DFT results

Pt<sub>4</sub>Cu<sub>3</sub> in I4/mmm | PBEsol | average DOS within approximately ±0.2 eV of the Fermi level: 1.047 states/eV per atom | G<sub>Hill</sub>: 75.56 GPa | Young's modulus (Voigt–Reuss–Hill average): 204.6 GPa | elastic stiffness constant C<sub>11</sub>: 371.3 GPa | elastic stiffness constant C<sub>12</sub>: 154.4 GPa | elastic stiffness constant C<sub>13</sub>: 202.7 GPa